Computed values

Formula & Space group & System & Theory & Remark & Result \\
\hline
GeC$_{3}$O$_{8}$ & #5 & - & GGA-PBEsol & - & directional harmonic mean hole mass ⟨1/m$_{h}$*⟩⁻¹ 2.059 m0 \\
MgCdGeSiO6 & R3 & +3% biaxial strain in the (0001) plane, other dimensions held & r²SCAN & - & directional harmonic mean hole mass ⟨1/m$_{h}$*⟩⁻¹ 2.244 m0; total energy per atom referenced to zero strain 27.98 meV atom⁻¹; average in-plane normal stress (+ tensile, − compressive) 14.45 GPa \\
Hf3ZrO8 & P-42m & -1.5% biaxial strain in the (001) plane & r²SCAN & - & directional harmonic mean hole mass ⟨1/m$_{h}$*⟩⁻¹ 1.267 m0; average in-plane normal stress (+ tensile, − compressive) -9.418 GPa \\
Mg$_{2}$Cd$_{3}$S$_{4}$Se & #44 & - & rev-vdW-DF2 & - & directional harmonic mean hole mass ⟨1/m$_{h}$*⟩⁻¹ 0.463 m0 \\
Mg$_{3}$Pb$_{5}$O$_{8}$ & #44 & - & vdW-DF-C09 & doubtful: it relaxed to a cell whose proportions differ from the given one's by over 8% & directional harmonic mean hole mass ⟨1/m$_{h}$*⟩⁻¹ 4.359 m0 \\
W$_{3}$MoS$_{6}$Se$_{2}$ & #156 & +3% axial strain along [11$\bar{2}$0] at fixed cross-section & GFN1-xTB (tight binding) & - & directional harmonic mean hole mass ⟨1/m$_{h}$*⟩⁻¹ 0.690 m0; total energy per atom referenced to zero strain 8.435 meV atom⁻¹; σ (uniaxial, tension positive) 4.945 GPa \\
laffittite (AgHgAsS$_{3}$) & - & - & LDA & doubtful & directional harmonic mean hole mass ⟨1/m$_{h}$*⟩⁻¹ 0.944 m0 \\
CdHgMg$_{2}$Se$_{4}$ & #25 & - & GGA-PBE & doubtful & directional harmonic mean hole mass ⟨1/m$_{h}$*⟩⁻¹ 0.281 m0 \\
Zn$_{6}$GaAl$_{3}$O$_{12}$ & #8 & +2% biaxial (001) strain at constant perpendicular cell length & r²SCAN & - & directional harmonic mean hole mass ⟨1/m$_{h}$*⟩⁻¹ 1.302 m0; total energy per atom referenced to zero strain 10.06 meV atom⁻¹; average in-plane normal stress (+ tensile, − compressive) 7.502 GPa \\
K$_{2}$TaNbO$_{6}$ & #160 & at 4 gigapascals & GGA-PBEsol & doubtful & directional harmonic mean hole mass ⟨1/m$_{h}$*⟩⁻¹ 1.432 m0 \\
CuGaI$_{4}$ & #82 & (001)-plane biaxial strain: +2.25% & LDA & - & directional harmonic mean hole mass ⟨1/m$_{h}$*⟩⁻¹ 0.764 m0 \\
Mo3S5Te & - & sheet & GGA-PBE & - & directional harmonic mean hole mass ⟨1/m$_{h}$*⟩⁻¹ 0.926 m0 \\
TiWO5 & Cc & +2.4% biaxial strain in the (100) plane & PBE+U & - & directional harmonic mean hole mass ⟨1/m$_{h}$*⟩⁻¹ 3.129 m0 \\
In2SeS & P-3m1 & - & PBE+D3(BJ) & - & directional harmonic mean hole mass ⟨1/m$_{h}$*⟩⁻¹ 0.187 m0 \\
Sc$_{4}$InN$_{5}$ & #12 & - & GGA-PBEsol & - & directional harmonic mean hole mass ⟨1/m$_{h}$*⟩⁻¹ 0.520 m0; shear modulus (VRH average) 141.0 GPa; polycrystalline Young's modulus (Hill) 344.2 GPa; VRH Poisson's ratio 0.220; isotropic aggregate V$_{P}$ 8.614 km/s \\
Au2ScGaSe4 & P-3m1 & - & r2SCAN+D3(BJ) & - & directional harmonic mean hole mass ⟨1/m$_{h}$*⟩⁻¹ 0.474 m0; shear modulus (VRH average) 15.14 GPa; polycrystalline Young's modulus (Hill) 42.06 GPa; elastic modulus C$_{11}$ 74.80 GPa; elastic modulus C$_{12}$ 31.85 GPa \\